1. SiGeP2O [P21], +1.5% biaxial strain in the (010) plane, other dimensions held: HSE06@PBE computed minimum direct band gap 2.366 eV
2. SnSi5 [Imm2], at 1.5 GPa: PBE0@PBE computed minimum direct band gap 1.742 eV
3. CaH2O2, atomically thin sheet: HSE06@PBE computed minimum direct band gap 5.368 eV
4. Lu2NbVO8 [#82]: optB88-vdW computed minimum direct band gap 2.722 eV
5. BaSnTi2O7 [#74]: LAK computed minimum direct band gap 1.877 eV
6. Ge3Si7 [#44], ε_biax = +0.8% in the (001) plane: PBEsol computed minimum direct band gap 0.277 eV
7. CdZn4O5 [#160], cell parameters taken from MgZn4O5: PBE computed minimum direct band gap 0.164 eV
8. NaLiCu2Se2 [#99], under uniaxial strain of -3% in the [001] direction: r2SCAN computed minimum direct band gap 0.958 eV
9. Sr2BiTaO6 [#25]: LDA computed minimum direct band gap 2.092 eV
10. WSnO4 [#52]: HSE06@PBE computed minimum direct band gap 1.931 eV; vs experimental value: WSnO4 (β, P213): optical gap = 2.91 eV (powder, microcubes)
11. GeSiO4 [Cmmm], -1.5% biaxial strain in the (001) plane: PBE0@PBE computed minimum direct band gap 6.046 eV
12. Cd2SSe [#160]: PBE computed minimum direct band gap 0.559 eV
13. GeTeO4 [Cmmm]: PBE0@PBE computed minimum direct band gap 3.260 eV
14. ZnSnO2 [#99], cell parameters taken from CdSnO2: HSE06@PBE computed minimum direct band gap 2.363 eV
15. PbZn5S6 [#156]: PBE computed minimum direct band gap 1.077 eV
16. WMoTe4 [#12], under uniaxial strain of -0.75% in the [010] direction: HSE06@PBE computed minimum direct band gap 1.371 eV